Computed values

When triclinic La2NiIrO6 (lanthanum nickel iridium oxide) (#2) is calculated with r²SCAN+U, the average volume per atom is 12.3 Å^3/atom. When monoclinic ordered Sn1.5Ge0.5S3 (#11) is calculated with r²SCAN+rVV10, the average volume per atom is 23.7 Å^3/atom. We ran r2SCAN on tetragonal Ca3Ag4In intermetallic (#123) and found that its average volume per atom is 23.4 Å^3/atom. We ran r2SCAN on orthorhombic Li2TlCuCl4 (lithium thallium copper chloride) (#63) and found that its average volume per atom is 21.4 Å^3/atom. When triclinic NiP3O9 (#2) is calculated with r²SCAN+U, the average volume per atom is 12.3 Å^3/atom. When mullite-type Bi2Fe2Al2O9 is calculated with r²SCAN+U, the average volume per atom is 12.7 Å^3/atom. When orthorhombic FeIn2TeO8 (#65) is calculated with r²SCAN+U, the average volume per atom is 11.8 Å^3/atom. We ran r2SCAN on tetragonal Ba5Pd2Au intermetallic (#140) and found that its average volume per atom is 36.2 Å^3/atom. When Ti3NbAu2C2 (P3m1) is calculated with r2SCAN, the average volume per atom is 14.1 Å^3/atom. When monoclinic Cu2Sn2Cl7 (copper tin chloride) (#12) is calculated with r²SCAN+rVV10, the average volume per atom is 26.0 Å^3/atom. When monoclinic KAg2CuTe2 (potassium silver copper telluride) (#12) is calculated with r²SCAN+rVV10, the average volume per atom is 25.5 Å^3/atom. When rhombohedral Y2GeTe (#166) is calculated with r²SCAN+rVV10, the average volume per atom is 27.4 Å^3/atom.